Calculated properties

| Crystal | Case | Method | Remark | Result |
|---|---|---|---|---|
| amorphous 1:1:2 indium-gallium-zinc oxide | O atom (bonded to 1 In, 1 Ga and 2 Zn at 1.84 to 2.33 Å), pristine, quenched model 8 | LAK on r²SCAN geometries | such values missed their lab check; a learned potential made the glass; the sign means little, as η is near 1 | ¹⁷O quadrupolar coupling constant C_Q -3.20 MHz |
| the aqueous cleavage of the Si-N bond of SiF3-NHSiH3 (a cluster model of silicon nitride) by OH⁻ | 1 further explicit water, etchant at 1 mol/L, associative path | PBE0-D3(BJ)/SMD//B3LYP-D4 | this method missed its lab check; with so few waters the separated reactants lie too high, so the etchant seems too reactive | complexation free energy at 25 °C (reactant complex minus separated reactants) -28.4 kJ mol⁻¹; G(TS1) − ΣG(isolated reactants) at 25 °C (Si–O bond formation and 2 H transfers) 16.0 kJ mol⁻¹; ΔG(INT) vs. separated reactants (adduct, 25 °C) -98.8 kJ mol⁻¹; Gibbs free energy of TS2 (Si–N bond cleavage with 2 H transfers) relative to the separated reactants at 25 °C -35.4 kJ mol⁻¹; Gibbs free energy of the product complex relative to the separated reactants at 25 °C -113.5 kJ mol⁻¹ |
| hydroxylated m-HfO2(001) with 7.6 bridging OH/nm² | band of the Hf-O stretch of OH bonded to two Hf (mixed with the antisymmetric Hf-O stretch of O bonded to three Hf; bend of OH bonded to two Hf; one mode per cell) at the reacting site before the step O-H* + (O)2HfCl2* → (O)3HfCl* + HCl (earlier: HfCl4 binds at O-H and loses Cl as HCl, then the grafted group loses Cl as HCl to another O-H; one surface proton had also moved), 1.1 nm² per periodic cell | r²SCAN+rVV10 | - | bond length averaged over the stretching bonds 2.116 Å; k_∥ (Cartesian, interatomic, along the bond) 6.5 eV/Å² |
| Si–H bond of the cluster SiH(NH2)2–H (hydrogen-rich nitride/polysilazane model) oxidized by aqueous H2O2 | 3 additional explicit waters, etchant concentration 1 mol L⁻¹, via a stepwise oxidation mechanism, not the lowest route located | ωB97M-V/C-PCM//B3LYP-D4 | this method missed its lab check; probably too high, as this functional overestimates saddles with a long O-O bond | Gibbs energy of activation at 25 °C taken as the largest increase from the reactants or any preceding minimum 70.8 kJ mol⁻¹ |